DFT-HSE06 run on LiScO2 (space group I41/amd) finished: calculated min. direct gap = 5.79 eV
r2SCAN+rVV10 run on Na2SrHgSb2 (space group Pmc21, #26) finished: calculated min. direct gap = 0.11 eV
DFT-HSE06 run on BaLa2MgO5 (space group Immm) finished: calculated min. direct gap = 4.32 eV, density = 6.19 g/cm^3, formation energy ΔEcp relative to the most competing phases = 27 meV atom⁻¹
DFT-HSE06 run on LiZnSb (space group F-43m) finished: calculated min. direct gap = 1.57 eV